crystal	space group	system	theory	theoretical energy gap [eV]
V4W5	I4/mmm	(110) surface, 13.0 Å film	HSE06	0.00
GaAl2As3	P63mc	-	r²SCAN	1.53